DFT results

Formula  System  Theory  Remark  Result
a-InGaZnO4  In atom (with a share of the trapped electrons; neighbours O at 2.13, 2.16, 2.26, 2.34 and 2.47 Å; nearest metal In at 2.96 Å; 3.86 Å from the defect) at an O vacancy holding one H (charge -1; as H on metal; the missing O was bonded to 3 In; nearest metals In at 1.9 Å, In at 2.0 Å, In at 2.2 Å, Zn at 3.0 Å and In at 3.1 Å)  HSE06 on r2SCAN geometries  such values missed their lab check, which had only other elements; a learned potential made the glass; it may ionize in a larger cell; metals trap two of the electrons, and in HSE06 such forms are almost never as stable as charge +1  quadrupole coupling C_Q of ¹¹⁵In -237 MHz; field-gradient asymmetry η 0.69
α-cristobalite SiO2(101) with 4.9 single Si-OH groups per nm²  etch step (*O)3Si(OH) + HF(g) + MeOH(g) → (*O)3SiF + CH3OH(g) + H2O(g) (HF replacing OH, with MeOH as the proton's relay), 1.63 nm² cell  r2SCAN+rVV10  not checked against measurements  co-adsorption energy of both molecules before reaction (negative if bound) -1.46 eV; reaction energy (from the separated reactants to the separated products) -0.34 eV; reaction energy (from the separated reactants to the adsorbed products, before desorption) -1.47 eV; desorption energy of both gaseous products 1.13 eV